{"formula": "NiAl3Ge3", "sg": "Cmcm, #63", "xc": "r2SCAN", "E_f [eV per atom]": -0.16}
{"formula": "Ga2SiTe", "sg": "I-42d, #122", "xc": "r2SCAN+rVV10", "average volume per atom [Å^3/atom]": 25.5}
{"formula": "RbAgSnBi2", "sg": "I4mm, #107", "xc": "r2SCAN+rVV10", "average volume per atom [Å^3/atom]": 31.6}
{"formula": "Cs2SnI4", "sg": "Cmce, #64", "xc": "r2SCAN+rVV10", "shear modulus G [GPa]": 4, "elastic modulus (E) [GPa]": 12}
{"formula": "Cd6TeSe5", "sg": "Pmm2, #25", "xc": "r2SCAN+rVV10", "E_f [eV per atom]": -0.69}
{"formula": "CaCuAs", "sg": "P6_3/mmc, #194", "xc": "HSE06 under pressure (with r2SCAN's cells and pressures)", "HSE06 minimum direct gap deformation potential dE_g^dir/d ln V [eV]": -5.32}
{"formula": "Mg3PtO5", "sg": "P-1, #2", "case": "spin polarization neglected", "xc": "r2SCAN", "E_f [eV per atom]": -2.20}
{"formula": "LaYb2N3", "sg": "P6_3/mmc, #194", "xc": "r2SCAN", "E_f [eV per atom]": -1.51}